Formula  Space group  Case  expt.  Method  Result
MnP-type CoP(210) surface  -  -  -  r²SCAN  surface energy γ 1.21 J m⁻²
KNiPtGe2  F222  -  -  a learned potential  energy above this phase of the lowest-lying other polymorph found by crystal structure prediction (both optimised with a machine-learned force field) -30 meV per atom
TaSeS  C2  -  -  r2SCAN+rVV10  sliding barrier ΔE_slide 0.27 meV Å⁻²; sliding barrier ΔE_slide (larger value if there are two inequivalent gaps) 0.28 meV Å⁻²
Zr4Mo3C2N2(001) surface  I4/mmm  -  -  r²SCAN  surface energy γ 1.27 J m⁻²
CaB6(111) surface  Pm-3m  -  -  r²SCAN  surface energy γ 2.09 J m⁻²
SbSeCl  P321  -  -  r2SCAN+D4  cell volume per atom 30.5 Å3/atom
claudetite (As2O3)  -  -  band gap 4.0 eV (monoclinic)  HSE  computed Eg (direct) 5.19 eV; computed SOC-corrected band gap 5.00 eV
Tl3CdICl4(40-3) surface  C2/m  -  -  r2SCAN+rVV10  surface energy γ 0.23 J m⁻²
Na4Pt3Bi2  P-62m  -  -  r²SCAN  heat of formation -0.34 eV/atom
Sc2CuSi  Amm2  compare: mixture  -  LDA against the same mixture relaxed again  ΔE_LDA vs. competing-phase mixture 55 meV per atom
TaSi2P4(0001) surface  P6_3/mmc  -  -  r²SCAN  workfunction 5.48 eV
Y2TeO6  P2_12_12_1  -  -  HSE  computed Eg 5.26 eV